Calculated properties

DFT-PBEsol predicts that Pb4SnSe2Te3 (R3m) has a volume of 30.9 Å³ per atom.
rev-vdW-DF2 predicts that SnMo3Se2Te6 (P3m1) has a density of states within about 0.4 eV of the Fermi level of 0.278 states/eV per atom.
DFT (LDA) predicts that orthorhombic perovskite KNbO3 has a calculated smallest direct gap of 3.055 eV.
HISS predicts that C6H12N2S4 (P-1) (pressurized to 2 GPa) has a calculated band gap of 1.30 eV.
HSE06+D3 predicts that C4F6 (R-3m) ((0001) biaxial strain, ε = +3%) has a calculated smallest direct gap of 7.753 eV, an energy relative to the unstrained cell of -0.455 meV/atom and a mean in-plane stress, positive in tension of 0.430 GPa.
DFT (r2SCAN) predicts that TiNbSb (Pnma) has a bulk modulus of 135 GPa.
SCAN+rVV10 gives L10 TiAl (uniaxially strained by -0.5% along [001]) a volume of 15.9 Å³ per atom.
hybrid DFT (HSE06) predicts that Cs2AlH4F (P4/mmm) has a formation energy of -0.86 eV per atom.
v2-sregTM gives W4IrPtNi2Al8 (Fmm2) a reflectance at 589 nm of 55.49 %, a refractive index at 589 nm of 3.241, a refractive index at 193 nm of 1.964 and an extinction coefficient at 193 nm of 2.254.
rev-vdW-DF2 gives ordered Hf0.8Zr0.2S1.2Se0.8 (P3m1) (pressurized to 2 GPa) a hole mass (harmonic mean over directions) of 0.301 m_e.
MACE-MPA-0 (machine-learned potential) gives Ti3VC2P2 (P-3m1) (uniaxially strained by +2.4% along [0001]) a volume of 12.2 Å³ per atom.
r2SCAN+rVV10 gives Ge4Sb2S7 (R-3m) (uniaxially strained by -1% along [1-100]) a calculated smallest direct gap of 0.419 eV.
DFT-PBEsol gives InCuAl2O4 (P-6m2) (-1.5% uniaxial strain along [11-20]) an energy relative to the unstrained cell of 2.310 meV/atom and a uniaxial stress, positive in tension of -4.378 GPa.
DFT-PBEsol gives perovskite LuGaO3 (Pnma) a volume of 10.7 Å³ per atom.
DFT-PBEsol predicts that ScGaB2O6 (R-3) has a mean electron effective mass of 1.65 electron masses.
r2SCAN+D3(BJ) gives C16H8N2 (P-1) a mean electron effective mass of 2.17 electron masses.
hybrid DFT (HSE06) predicts that CoAgAl (P3m1) has a net magnetic moment of 0.70 μB per atom.
DFT-PBEsol predicts that Ni2CoCuIn2 (P3m1) has a volume of 13.5 Å³ per atom.
SevenNet-l3i5 (machine-learned potential) gives WFe3Ni4 (I4/mmm) (pressurized to 8 GPa) a volume of 11.3 Å³ per atom.
WC gives PtAsS (P213) a calculated band gap of 0.00 eV.
r2SCAN+D3(BJ) gives Te2O2SeS (Pm) (-1% biaxial strain in the (001) plane) a volume of 19.4 Å³ per atom.
rVV10 gives C16H10ZnN4O2 (P-1) (pressurized to 2 GPa) (remark: doubtful) a mean electron effective mass of 4.83 electron masses.
DFT (r2SCAN) gives Al8PAs3Sb4 (C2) (-0.75% uniaxial strain along [010]) a longest distance from Sb to its first shell of neighbours of 2.673 Å and a mean transverse strain of 0.248 %.
r2SCAN+D3(BJ) predicts that C4H12Cl2CuN20 (P4nc) has a formation energy of -0.06 eV per atom.
hybrid DFT (HSE06) gives C6H8Cl2N2Pd (P2/c) ((010) biaxial strain, ε = +2%) a calculated band gap of 2.96 eV.
rVV10 predicts that ordered MoTe1.25S0.75 (Cm) (+3% shear deformation between [001] and [010]) has an energy relative to the unstrained cell of 3.433 meV/atom and a shear stress of 1.550 GPa.
r2SCAN+D3(BJ) predicts that AuS (P63/mmc) has a volume of 18.5 Å³ per atom.
PET-MAD-S 1.6+D3(BJ) (machine-learned potential) predicts that C12H16Cl4N2O6Pt (P-1) (at 4 GPa) has a lowest optical phonon at the zone centre (negative if imaginary) of 64.91 cm⁻¹.
hybrid DFT (HSE06) gives perovskite FeTiO3 (Pnma) (remark: not the ground state) a net magnetic moment of 0.80 μB per atom.
Measurements on unstrained Nb3Ge (A15, Pm-3n) find a band gap of 0 eV (a metal, no gap). hybrid DFT (HSE06) predicts that A15 Nb3Ge (Pm-3n) (biaxially strained by -1.5% in the (111) plane, cell otherwise fixed) has a calculated band gap of 0.00 eV.
DFT (r2SCAN) predicts that Ni9GeSb2 (P4/mmm) (-3% [001] uniaxial strain, lateral dimensions fixed) has a density of states within about 0.4 eV of the Fermi level of 0.649 states/eV per atom, an energy relative to the unstrained cell of 10.08 meV/atom and a uniaxial stress, positive in tension of -9.178 GPa.
rVV10 predicts that TiSn2NbSe8 (P3m1) has a bulk modulus of 37 GPa.